1. C13H15FO2 [P-1]: r2SCAN+rVV10 ⟨q_Bader⟩(C) 0.18 e, ⟨q_Bader⟩(H) 0.04 e, ⟨q_Bader⟩(O) -1.12 e, ⟨q_Bader⟩(F) -0.70 e
2. intermetallic CuAuSn6 [C2/m]: r²SCAN ⟨q_Bader⟩(Cu) -0.46 e, ⟨q_Bader⟩(Au) -1.00 e, ⟨q_Bader⟩(Sn) 0.24 e
3. La2PdSi3 [P6/mmm]: r²SCAN ⟨q_Bader⟩(La) 1.52 e, ⟨q_Bader⟩(Pd) -1.15 e, ⟨q_Bader⟩(Si) -0.63 e
4. La2Au5Al8Si2 (lanthanum gold aluminum silicide) [Cmmm]: r²SCAN ⟨q_Bader⟩(La) 1.54 e, ⟨q_Bader⟩(Au) -3.26 e, ⟨q_Bader⟩(Al) 1.80 e, ⟨q_Bader⟩(Si) -0.59 e